Compound, Space group, System, Method, Result
Y2Si9B36C, "Cm, No. 8", "(110) facet, terminated by B over SiB2 and, on the other side, terminated by Y over SiB", r2SCAN, average surface energy 2.54 J/m²; average isotropic surface stress (positive = tensile) 1.4 N/m
InIr4Sr2Sb3, "P-4m2, No. 115", "(101) facet, terminated by a half layer of Sr over IrSb and, on the other side, terminated by a half layer of Sr over IrIn", r2SCAN, average surface energy 0.94 J/m²; average isotropic surface stress (positive = tensile) 1.9 N/m
SnSi2O6, "C2/c, No. 15", "(100) facet, terminated by 2 O over Si and, on the other side, terminated by O over Sn", r2SCAN, average surface energy 1.00 J/m²; E − E_VBM of occupied surface states 0.61 eV; energy of the lowest unoccupied surface state below the CBM 0.32 eV; average isotropic surface stress (positive = tensile) 0.9 N/m
Ga3Y5, "C2/m, No. 12", "(010) facet, terminated by 2 Y over Y and, on the other side, terminated by Y2Ga2 over 2 Y", r2SCAN, average surface energy 1.17 J/m²; average isotropic surface stress (positive = tensile) 0.8 N/m
InScY14, "P4/mmm, No. 123", "(101) facet, terminated by Y7In over Y7Sc and, on the other side, terminated by Y7Sc over Y7In", r2SCAN, average surface energy 0.96 J/m²; average isotropic surface stress (positive = tensile) 0.3 N/m
Al4SrO7, "Pmn2_1, No. 31", "(100) facet, terminated by SrO over Al and, on the other side, terminated by Al over 2 O", r2SCAN, average surface energy 1.38 J/m²; E − E_VBM of occupied surface states 1.20 eV; average isotropic surface stress (positive = tensile) -0.7 N/m
Cu2ScYAs4, "P4mm, No. 99", "(001) facet, terminated by Sc over As and, on the other side, terminated by 2 As over Y", r2SCAN, average surface energy 1.29 J/m²; average isotropic surface stress (positive = tensile) 0.2 N/m
Ta2MgS4, "Imm2, No. 44", "(010) facet, terminated by 2 S over 2 Ta and, on the other side, terminated by Mg over 2 S", r2SCAN, average surface energy 0.85 J/m²; average isotropic surface stress (positive = tensile) -0.4 N/m
Hg2Sr3, "P4/mbm, No. 127", "(110) facet, terminated by Hg over 2 Sr and, on the other side, terminated by Sr over Sr2Hg2", r2SCAN, average surface energy 0.51 J/m²; average isotropic surface stress (positive = tensile) 0.6 N/m
Sn2Y, "Cmcm, No. 63", "(010) facet, terminated by 2 Sn over Y and, on the other side, terminated by Y over Sn", r2SCAN, average surface energy 0.95 J/m²; average isotropic surface stress (positive = tensile) 0.0 N/m
MoRu6Al5, Immm, "(011) surface, ending in Al over Ru, Al, Ru, Al, Ru and Mo and, on the other side, ending in Ru over Al, Ru, Al, Ru and Mo", r2SCAN, average surface energy 2.84 J/m²; average isotropic surface stress (positive = tensile) 1.8 N/m
chalcopyrite MgGeP2, -, "(101) facet, terminated by a half layer of P over Mg", r2SCAN, average surface energy 0.93 J/m²; energy of the lowest unoccupied surface state below the CBM 0.57 eV; average isotropic surface stress (positive = tensile) 2.5 N/m